Calculated properties

crystal & space group & case & method & remark & isotropic hyperfine parameter a for ¹⁷O [MHz] & uniaxial hyperfine constant b of the oxygen-17 nucleus (A∥ = a + 2b) [MHz] & ¹⁷O C_Q [MHz] & ∫(ρ↑ − ρ↓) dV over the atom's Voronoi cell [electrons] \\
\hline
HfO2 & Pca21 & La-on-Hf substitution, charge 0, spin 1/2, about C1 symmetry, nucleus: O with 3 Hf at 2.04 to 2.14 Å, 4.55 Å from the atom with the most spin & DD-PBE0 on HSE06 geometries & a lower, rearranged state exists; the electron may be partly the host's own & -2.56 & -3.47 & 1.52 & 0.019 \\